Calculated properties

formula  space group  method  result  experimental value
scheelite-type SrZnF₄  -  HSE06  calculated smallest valence-to-conduction band separation at the same k-point 7.69 eV  -
LuMg₂TaO₆  Cm, monoclinic  HSE06  calculated smallest valence-to-conduction band separation at the same k-point 5.33 eV; D_calc 7.22 g/cm³; E_compound − E_competing phases 113 meV per atom  -
Pb3Bi2Te6  R-3m  HSE06  calculated smallest valence-to-conduction band separation at the same k-point 0.90 eV  -
Ga₂Al₂SeS₃  P3m1, trigonal  HSE06  calculated smallest valence-to-conduction band separation at the same k-point 3.03 eV  -
CePO₄  Cmcm, orthorhombic  r2SCAN+U  calculated smallest valence-to-conduction band separation at the same k-point 1.88 eV  -
SiC  R-3m, rhombohedral  PBE  calculated smallest valence-to-conduction band separation at the same k-point 1.83 eV  SiC (cubic, F-43m): smallest direct gap = 6.0 eV (300 K)
LaHSe  P6₃/mmc, hexagonal  HSE06  calculated smallest valence-to-conduction band separation at the same k-point 2.93 eV  -
Ba₃InO₃N  Pmn2₁, orthorhombic  r2SCAN+rVV10  calculated smallest valence-to-conduction band separation at the same k-point 1.43 eV  -